Compound & Symmetry & Functional & ρλ product along the least favorable axis [×10⁻¹⁶ Ω m²] \\
\hline
Sc4Pd2Ag & R-3m & r2SCAN meta-GGA & 16.2 \\